Calculated properties

When Pr₈Mn₇GeO₂₄ (P1̄) is calculated with r²SCAN+U, the theoretical density is 6.75 g/cm^3, the signed distance to the hull of all other phases (positive above) is 0 meV per atom and the density of states at the Fermi level is 0.02 per eV per atom.
When AlHAsO4(OH) (Cc) is calculated with r²SCAN+rVV10, the theoretical density is 3.58 g/cm^3 and the cohesive energy per atom is 4.70 eV/atom.
When Th2Pt2In (P4/mbm) is calculated with r2SCAN, the theoretical density is 13.35 g/cm^3, the signed distance to the hull of all other phases (positive above) is -29 meV per atom, the cohesive energy per atom is 6.33 eV/atom and the density of states at the Fermi level is 0.63 per eV per atom.
We ran PBE on Ho₄OsBr₄ (C2/c) and found that its theoretical density is 7.43 g/cm^3 and its signed distance to the hull of all other phases (positive above) is -41 meV per atom.
When Cu₂ZnO₄ (Fd3̄m) is calculated with r2SCAN, the theoretical density is 6.03 g/cm^3, the signed distance to the hull of all other phases (positive above) is -16 meV per atom and the cohesive energy per atom is 3.88 eV/atom.
When KInSn2 (P212121) is calculated with r2SCAN, the theoretical density is 5.07 g/cm^3, the signed distance to the hull of all other phases (positive above) is -1 meV per atom and the cohesive energy per atom is 2.72 eV/atom.
We ran r²SCAN+rVV10 on BaRhSi (P4/nmm) and found that its theoretical density is 5.32 g/cm^3 and its cohesive energy per atom is 5.12 eV/atom.
When K₂CuMoF₆ (Fm3̄m) is calculated with r2SCAN, the theoretical density is 3.91 g/cm^3 and the cohesive energy per atom is 4.15 eV/atom.